Computed values

## a-InGaZnO$_{4}$ obtained at a quenching rate of 3 K ps⁻¹, 11 O atoms (those within 4 Å of the defect) at interstitial H (charge -1; as H on metal; nearest metals In at 1.8 Å, Ga at 1.9 Å, Ga at 2.5 Å, Ga at 2.8 Å and In at 3.8 Å)
r²SCAN results
remark: not checked against measurements; a learned potential made the glass; usually not the lowest form at this charge; includes a lasting rearrangement of the glass; without the cell's charged background, about 0.2 eV higher per unit of positive charge
average defect-induced change in the initial-state O 1s binding energy of the same atoms: -0.17 eV